Calculated properties

When the first TS in the Ge-Si bond-breaking reaction of HF2⁻(aq) with the SiGe model cluster Ge(OH)3-SiH3 (3 further explicit waters, etchant at 1 mol/L, associative path; at this point: Ge-F forms) is calculated with B3LYP-D4/C-PCM, the Ge-Si distance (bond to the leaving group) is 2.375 Å, the magnitude of the imaginary frequency is 80 cm-1, the Ge-F distance (forming bond) is 2.477 Å and the angle between the forming bond and the bond to the leaving group is 73 degrees.
When the second transition state of Ge-Si bond breaking during aqueous etching of SiGe with HF (modeled by the GeF3-SiH3 cluster) (3 further explicit waters, etchant at 1 mol/L, associative path; at this point: Ge-O forms, Ge-Si breaks and H transfer) is calculated with B3LYP-D4/C-PCM, the Ge-Si distance (bond to the leaving group) is 2.729 Å, the magnitude of the imaginary frequency is 1383 cm-1, the Ge-O distance (forming bond) is 2.034 Å and the angle between the forming bond and the bond to the leaving group is 94 degrees.
When the third transition state in the aqueous oxidation of the Ge-Si bond of Ge(GeH3)2(OH)-SiH3 (a cluster model of SiGe) by HO2⁻ (3 further explicit waters, etchant at 1 mol/L, multistep oxidation; at this point: Ge-O forms and O-O breaks) is calculated with B3LYP-D4/C-PCM, the Ge-Si distance (bond to the leaving group) is 2.815 Å, the magnitude of the imaginary frequency is 142 cm-1, the Ge-O distance (forming bond) is 2.795 Å and the angle between the forming bond and the bond to the leaving group is 36 degrees.
We ran B3LYP-D4/C-PCM on the first intermediate in the aqueous oxidation of the Ge-Si bond of Ge(SiH3)F2-SiH3 (a cluster model of SiGe) by HO2⁻ (3 further explicit waters, etchant at 1 mol/L, multistep oxidation; at this point: adduct) and found that its Ge-Si distance (bond to the leaving group) is 2.389 Å, its Ge-O distance (new bond) is 1.869 Å and its angle between the new bond and the bond to the leaving group is 107 degrees.
When the first transition state in the aqueous oxidation of the Ge-Si bond of Ge(GeH3)(SiH3)(OH)-SiH3 (a cluster model of SiGe) by peracetic acid (3 further explicit waters, etchant at 1 mol/L, multistep oxidation; at this point: Si-O forms) is calculated with B3LYP-D4/C-PCM, the Ge-Si distance (bond to the leaving group) is 2.398 Å and the magnitude of the imaginary frequency is 55 cm-1.
When the first transition state in the aqueous cleavage of the Ge-Si bond of Ge(OSiH3)2(SiH3)-SiH3 (a cluster model of SiGe under its native oxide) by HF (3 further explicit waters, etchant at 1 mol/L, associative path; at this point: Ge-F forms and 2 H transfers) is calculated with B3LYP-D4/C-PCM, the Ge-Si distance (bond to the leaving group) is 2.387 Å, the magnitude of the imaginary frequency is 633 cm-1, the Ge-F distance (forming bond) is 2.347 Å and the angle between the forming bond and the bond to the leaving group is 78 degrees.
We ran B3LYP-D4/C-PCM on the first intermediate in the aqueous cleavage of the Ge-Si bond of GeH(OH)2-SiH3 (a cluster model of SiGe) by OH⁻ (3 further explicit waters, etchant at 1 mol/L, associative path; at this point: adduct) and found that its Ge-Si distance (bond to the leaving group) is 2.395 Å.
We ran B3LYP-D4/C-PCM on the intermediate in the aqueous oxidation of the Ge-Si bond of Ge(OSiH3)(SiH3)2-SiH3 (a cluster model of SiGe under its native oxide) by peracetic acid (3 further explicit waters, etchant at 1 mol/L, multistep oxidation; at this point: with the bond whole) and found that its Ge-Si distance (bond to the leaving group) is 2.415 Å.
When the third transition state in the aqueous oxidation of the Ge-Si bond of Ge(SiH3)2(OH)-SiH3 (a cluster model of SiGe) by HO2⁻ (3 further explicit waters, etchant at 1 mol/L, multistep oxidation; at this point: Ge-O forms and O-O breaks) is calculated with B3LYP-D4/C-PCM, the Ge-Si distance (bond to the leaving group) is 5.255 Å, the magnitude of the imaginary frequency is 424 cm-1, the Ge-O distance (forming bond) is 2.809 Å and the angle between the forming bond and the bond to the leaving group is 13 degrees.
When the intermediate in the aqueous oxidation of the Ge-Si bond of GeH2(OH)-SiH3 (a cluster model of SiGe) by HO2⁻ (3 further explicit waters, etchant at 1 mol/L, multistep oxidation; at this point: with the bond whole) is calculated with B3LYP-D4/C-PCM, the Ge-Si distance (bond to the leaving group) is 2.401 Å.
We ran B3LYP-D4/C-PCM on the third transition state in the aqueous cleavage of the Ge-Si bond of Ge(SiH3)(OH)2-SiH3 (a cluster model of SiGe) by OH⁻ with N(CH3)4⁺ (3 further explicit waters, etchant at 1 mol/L, its parts already together, associative path; at this point: H transfer) and found that its Ge-Si distance (bond to the leaving group) is 4.125 Å and its magnitude of the imaginary frequency is 1141 cm-1.
When the second intermediate in the aqueous oxidation of the Ge-Si bond of GeH(OH)2-SiH3 (a cluster model of SiGe) by H2O2 (3 further explicit waters, etchant at 1 mol/L, multistep oxidation; at this point: with the bond broken and nothing in its place) is calculated with B3LYP-D4/C-PCM, the Ge-Si distance (bond to the leaving group) is 4.407 Å.
We ran B3LYP-D4/C-PCM on the first transition state in the aqueous oxidation of the Ge-Si bond of Ge(SiH3)(OH)2-SiH3 (a cluster model of SiGe) by H2O2 with HF (3 further explicit waters, etchant at 1 mol/L, its parts already together, multistep oxidation; at this point: Ge-F forms and 2 H transfers) and found that its Ge-Si distance (bond to the leaving group) is 2.394 Å, its magnitude of the imaginary frequency is 682 cm-1, its Ge-F distance (forming bond) is 2.376 Å and its angle between the forming bond and the bond to the leaving group is 78 degrees.
We ran B3LYP-D4/C-PCM on the intermediate in the aqueous oxidation of the Ge-Si bond of Ge(SiH3)2(OH)-SiH3 (a cluster model of SiGe) by peracetic acid (3 further explicit waters, etchant at 1 mol/L, multistep oxidation; at this point: with the bond whole) and found that its Ge-Si distance (bond to the leaving group) is 2.415 Å.
When the first transition state in the aqueous oxidation of the Ge-Si bond of Ge(SiH3)(OH)2-SiH3 (a cluster model of SiGe) by H2O2 with HCl (3 further explicit waters, etchant at 1 mol/L, its parts already together, multistep oxidation; at this point: Si-O forms, Ge-Si breaks and 2 H transfers) is calculated with B3LYP-D4/C-PCM, the Ge-Si distance (bond to the leaving group) is 2.542 Å and the magnitude of the imaginary frequency is 180 cm-1.
When the third transition state in the aqueous cleavage of the Ge-Si bond of Ge(SiH3)(OH)2-SiH3 (a cluster model of SiGe) by water (helped by F⁻) (3 further explicit waters, etchant at 1 mol/L, associative path; at this point: 2 H transfers) is calculated with B3LYP-D4/C-PCM, the Ge-Si distance (bond to the leaving group) is 4.320 Å and the magnitude of the imaginary frequency is 720 cm-1.
When the intermediate in the aqueous cleavage of the Ge-Si bond of GeH2(SiH3)-SiH3 (a cluster model of SiGe) by F⁻ with NH4⁺ (3 further explicit waters, etchant at 1 mol/L, its parts already together, direct path with no adduct; at this point: with the bond broken and a new group on the center) is calculated with B3LYP-D4/C-PCM, the Ge-Si distance (bond to the leaving group) is 4.557 Å.
We ran B3LYP-D4/C-PCM on the second transition state in the aqueous oxidation of the Ge-Si bond of GeH2(SiH3)-SiH3 (a cluster model of SiGe) by HO2⁻ (6 further explicit waters, etchant at 1 mol/L, multistep oxidation; at this point: Ge-O forms, Ge-Si breaks, O-O breaks and H transfer) and found that its Ge-Si distance (bond to the leaving group) is 2.659 Å, its magnitude of the imaginary frequency is 431 cm-1, its Ge-O distance (forming bond) is 2.679 Å and its angle between the forming bond and the bond to the leaving group is 38 degrees.
We ran B3LYP-D4/C-PCM on the second transition state in the aqueous oxidation of the Ge-Si bond of GeHF2-SiH3 (a cluster model of SiGe) by HO2⁻ (3 further explicit waters, etchant at 1 mol/L, multistep oxidation; at this point: Si-O forms, Ge-Si breaks and Ge-O breaks) and found that its Ge-Si distance (bond to the leaving group) is 2.439 Å and its magnitude of the imaginary frequency is 107 cm-1.
When the second intermediate in the aqueous oxidation of the Ge-Si bond of GeHF2-SiH3 (a cluster model of SiGe) by H2O2 (3 further explicit waters, etchant at 1 mol/L, multistep oxidation; at this point: with the bond broken and nothing in its place) is calculated with B3LYP-D4/C-PCM, the Ge-Si distance (bond to the leaving group) is 5.961 Å.
We ran B3LYP-D4/C-PCM on the intermediate in the aqueous cleavage of the Ge-Si bond of GeH(OH)2-SiH3 (a cluster model of SiGe) by water (3 further explicit waters, in pure water, direct path with no adduct; at this point: with the bond broken and a new group on the center) and found that its Ge-Si distance (bond to the leaving group) is 4.199 Å.
We ran B3LYP-D4/C-PCM on the intermediate in the aqueous cleavage of the Ge-Si bond of GeH3-SiH3 (a cluster model of SiGe) by water (3 further explicit waters, in pure water, direct path with no adduct; at this point: with the bond broken and a new group on the center) and found that its Ge-Si distance (bond to the leaving group) is 4.292 Å, its Ge-O distance (new bond) is 1.895 Å and its angle between the new bond and the bond to the leaving group is 80 degrees.
When the intermediate in the aqueous oxidation of the Ge-Si bond of GeH2(OH)-SiH3 (a cluster model of SiGe) by H2O2 (3 further explicit waters, etchant at 1 mol/L, multistep oxidation; at this point: with the bond whole) is calculated with B3LYP-D4/C-PCM, the Ge-Si distance (bond to the leaving group) is 2.811 Å.
When the first intermediate in the aqueous oxidation of the Ge-Si bond of Ge(OSiH3)3-SiH3 (a cluster model of SiGe under its native oxide) by HO2⁻ (3 further explicit waters, etchant at 1 mol/L, multistep oxidation; at this point: adduct) is calculated with B3LYP-D4/C-PCM, the Ge-Si distance (bond to the leaving group) is 2.392 Å.
When the Ge(OSiH3)2(SiH3)–SiH3 molecule in water (prior to attack on the bond marked by the dash) is calculated with B3LYP-D4/C-PCM, the Ge-Si distance (bond to the leaving group) is 2.408 Å.
We ran B3LYP-D4/C-PCM on the first intermediate in the aqueous oxidation of the Ge-Si bond of Ge(SiH3)(OH)2-SiH3 (a cluster model of SiGe) by HO2⁻ (no further explicit waters, etchant at 1 mol/L, multistep oxidation; at this point: with the bond whole) and found that its Ge-Si distance (bond to the leaving group) is 2.690 Å.
We ran B3LYP-D4/C-PCM on the third transition state in the aqueous oxidation of the Ge-Si bond of Ge(SiH3)(OH)2-SiH3 (a cluster model of SiGe) by H2O2 (6 further explicit waters, etchant at 1 mol/L, multistep oxidation; at this point: Ge-O forms, O-O breaks and 2 H transfers) and found that its Ge-Si distance (bond to the leaving group) is 3.058 Å, its magnitude of the imaginary frequency is 311 cm-1, its Ge-O distance (forming bond) is 2.611 Å and its angle between the forming bond and the bond to the leaving group is 34 degrees.
We ran B3LYP-D4/C-PCM on the first transition structure for scission of the Ge-Si bond of Ge(SiH3)(OH)2-SiH3, a molecular model of SiGe, by the F⁻ ion in water (6 further explicit waters, etchant at 1 mol/L, direct path with no adduct; at this point: Ge-F forms and Ge-Si breaks) and found that its Ge-Si distance (bond to the leaving group) is 3.705 Å, its magnitude of the imaginary frequency is 37 cm-1, its Ge-F distance (forming bond) is 1.808 Å and its angle between the forming bond and the bond to the leaving group is 158 degrees.
We ran B3LYP-D4/C-PCM on the second transition state in the aqueous oxidation of the Ge-Si bond of Ge(OSiH3)3-SiH3 (a cluster model of SiGe under its native oxide) by HO2⁻ (3 further explicit waters, etchant at 1 mol/L, multistep oxidation; at this point: Si-O forms and Ge-O breaks) and found that its Ge-Si distance (bond to the leaving group) is 2.368 Å and its magnitude of the imaginary frequency is 69 cm-1.
When the intermediate in the aqueous oxidation of the Ge-Si bond of GeH3-SiH3 (a cluster model of SiGe) by H2O2 (3 further explicit waters, etchant at 1 mol/L, multistep oxidation; at this point: with the bond whole) is calculated with B3LYP-D4/C-PCM, the Ge-Si distance (bond to the leaving group) is 2.409 Å.
We ran B3LYP-D4/C-PCM on the second intermediate in the aqueous cleavage of the Ge-Si bond of GeH(GeH3)(SiH3)-SiH3 (a cluster model of SiGe) by F⁻ (3 further explicit waters, etchant at 1 mol/L, direct path with no adduct; at this point: with the bond broken and a new group on the center) and found that its Ge-Si distance (bond to the leaving group) is 4.357 Å.
We ran B3LYP-D4/C-PCM on the third transition state in the aqueous oxidation of the Ge-Si bond of GeH(SiH3)F-SiH3 (a cluster model of SiGe) by H2O2 (3 further explicit waters, etchant at 1 mol/L, multistep oxidation; at this point: Ge-O forms, O-O breaks and 2 H transfers) and found that its Ge-Si distance (bond to the leaving group) is 3.124 Å, its magnitude of the imaginary frequency is 58 cm-1, its Ge-O distance (forming bond) is 2.906 Å and its angle between the forming bond and the bond to the leaving group is 33 degrees.